First-principles data

At the DFT-PBEsol level, RuAgCo (Pmm2) shows a R at 589 nm of 70.27 %, a real part of the complex refractive index at 589 nm of 3.093 and a real part of the complex refractive index at 193 nm of 1.030.
At the DFT-r2SCAN level, Nb4Fe5Ge (P4/mmm) shows a R at 589 nm of 54.21 %, a real part of the complex refractive index at 589 nm of 3.428, an extinction coefficient κ (λ = 589 nm) of 3.215, a real part of the complex refractive index at 193 nm of 1.167 and an extinction coefficient κ (λ = 193 nm) of 2.627.
According to OFR2, ordered Cd0.5Zn0.5Te (Amm2) has a R at 589 nm of 39.13 %, a real part of the complex refractive index at 589 nm of 4.131, an extinction coefficient κ (λ = 589 nm) of 0.905, a real part of the complex refractive index at 193 nm of 1.359 and an extinction coefficient κ (λ = 193 nm) of 2.140.
At the DFT-PBEsol level, NaPrRuH6 (F-43m) shows a R at 589 nm of 20.19 %, a real part of the complex refractive index at 589 nm of 2.600, an extinction coefficient κ (λ = 589 nm) of 0.268, a real part of the complex refractive index at 193 nm of 1.649 and an extinction coefficient κ (λ = 193 nm) of 1.734.
At the DFT-PBEsol level, NbSi7C8 (P3m1) shows a R at 589 nm of 29.50 %, a real part of the complex refractive index at 589 nm of 3.347, an extinction coefficient κ (λ = 589 nm) of 0.305, a real part of the complex refractive index at 193 nm of 3.609 and an extinction coefficient κ (λ = 193 nm) of 1.896.
As measured, SnSe (Pnma) has a refractive index of 3.8 (at 589 nm). According to r2SCAN+rVV10, SnSe (I4/mmm) has a R at 589 nm of 52.75 %, an extinction coefficient κ (λ = 589 nm) of 2.768, a real part of the complex refractive index at 193 nm of 1.239 and an extinction coefficient κ (λ = 193 nm) of 1.387.
According to DFT-PBEsol, K2BaPtO4 (I-4m2) ((001)-plane biaxial strain: +1%) has a R at 589 nm of 13.30 %, a real part of the complex refractive index at 589 nm of 1.363, an extinction coefficient κ (λ = 589 nm) of 0.840, a real part of the complex refractive index at 193 nm of 2.388 and an extinction coefficient κ (λ = 193 nm) of 1.085.
According to DFT-r2SCAN, Nb3MoRu2 (P4/mmm) (+1.5% uniaxial strain along [001]) has a R at 589 nm of 64.41 %, a real part of the complex refractive index at 589 nm of 4.407, an extinction coefficient κ (λ = 589 nm) of 4.505, a real part of the complex refractive index at 193 nm of 0.971 and an extinction coefficient κ (λ = 193 nm) of 3.121.
According to revTPSS, Hf2VPb (P4/mmm) has a R at 589 nm of 47.60 %, a real part of the complex refractive index at 589 nm of 3.648, an extinction coefficient κ (λ = 589 nm) of 2.498, a real part of the complex refractive index at 193 nm of 1.129 and an extinction coefficient κ (λ = 193 nm) of 2.313.
According to DFT-r2SCAN, CuAl3 (P6_3/mmc) (lattice fixed to that of RhAl3) has a R at 589 nm of 85.67 %, a real part of the complex refractive index at 589 nm of 1.514, an extinction coefficient κ (λ = 589 nm) of 5.995, a real part of the complex refractive index at 193 nm of 0.592 and an extinction coefficient κ (λ = 193 nm) of 2.144.
According to DFT-r2SCAN, YRuIn5 (P4/mmm) has a R at 589 nm of 53.62 %, a real part of the complex refractive index at 589 nm of 3.634, an extinction coefficient κ (λ = 589 nm) of 3.141, a real part of the complex refractive index at 193 nm of 1.085 and an extinction coefficient κ (λ = 193 nm) of 2.454.
At the DFT-PBEsol level, CaZn7O12 (Im-3) shows a R at 589 nm of 63.29 %, a real part of the complex refractive index at 589 nm of 0.902, an extinction coefficient κ (λ = 589 nm) of 2.492, a real part of the complex refractive index at 193 nm of 1.782 and an extinction coefficient κ (λ = 193 nm) of 0.375.
At the DFT-r2SCAN level, CdPbSeTe (P4/nmm) (at 1 GPa) (remark: doubtful) shows a R at 589 nm of 48.67 %, a real part of the complex refractive index at 589 nm of 4.527 and an extinction coefficient κ (λ = 589 nm) of 2.175.
According to rev-vdW-DF2, HfTi2S4Se2 (P-3m1) has a R at 589 nm of 37.32 %, a real part of the complex refractive index at 589 nm of 3.238, an extinction coefficient κ (λ = 589 nm) of 1.644, a real part of the complex refractive index at 193 nm of 1.556 and an extinction coefficient κ (λ = 193 nm) of 1.568.
At the SCAN level, NbV2C (Cmcm) shows a R at 589 nm of 53.88 %, a real part of the complex refractive index at 589 nm of 4.029, an extinction coefficient κ (λ = 589 nm) of 3.107, a real part of the complex refractive index at 193 nm of 1.628 and an extinction coefficient κ (λ = 193 nm) of 2.588.
At the DFT-PBEsol level, TaAg (Pm-3m) shows a R at 589 nm of 54.80 %, a real part of the complex refractive index at 589 nm of 2.388, an extinction coefficient κ (λ = 589 nm) of 3.107, a real part of the complex refractive index at 193 nm of 2.150 and an extinction coefficient κ (λ = 193 nm) of 2.477.